Compound; Symmetry; Method; Result
Zr2TiNi2Pd2As4; Pm, No. 6; r²SCAN; "Zr-4d N(E_F) per eV per Zr atom 0.37; Ti-3d N(E_F) per eV per Ti atom 0.52; Ni-3d N(E_F) per eV per Ni atom 0.20; Pd-4d N(E_F) per eV per Pd atom 0.089; As-4s N(E_F) per eV per As atom 0.006; As-4p N(E_F) per eV per As atom 0.069"
Sc3Ru2Ge; P4/mmm, No. 123; r²SCAN; "Sc-3d N(E_F) per eV per Sc atom 0.32; Ru-4d N(E_F) per eV per Ru atom 0.26; Ge-4s N(E_F) per eV per Ge atom 0.013; Ge-4p N(E_F) per eV per Ge atom 0.22"
Y3Co4Ge4; I-43m; r²SCAN; "Y-4d N(E_F) per eV per Y atom 0.42; Co-3d N(E_F) per eV per Co atom 0.47; Ge-4s N(E_F) per eV per Ge atom 0.015; Ge-4p N(E_F) per eV per Ge atom 0.18"
Ba3Au4; R-3, No. 148; r²SCAN; "Ba-5d N(E_F) per eV per Ba atom 0.91; Au-5d N(E_F) per eV per Au atom 0.036"
Sc3Au4Ga4; Immm, No. 71; r²SCAN; "Sc-3d N(E_F) per eV per Sc atom 0.85; Au-5d N(E_F) per eV per Au atom 0.092; Ga-4s N(E_F) per eV per Ga atom 0.026; Ga-4p N(E_F) per eV per Ga atom 0.28"
GdCuAl2; Cmmm, No. 65; r²SCAN; "Gd-5d N(E_F) per eV per Gd atom 0.80; Gd-4f N(E_F) per eV per Gd atom 0.022; Cu-3d N(E_F) per eV per Cu atom 0.12; Al-3p N(E_F) per eV per Al atom 0.33"
IrIn6; P4/mmm; r²SCAN; "Ir-5d N(E_F) per eV per Ir atom 0.52; In-5s N(E_F) per eV per In atom 0.10; In-5p N(E_F) per eV per In atom 0.28"
V6ZnGa; Amm2; r²SCAN; "V-3d N(E_F) per eV per V atom 0.86; Zn-3d N(E_F) per eV per Zn atom 0.024; Ga-4s N(E_F) per eV per Ga atom 0.021; Ga-4p N(E_F) per eV per Ga atom 0.23"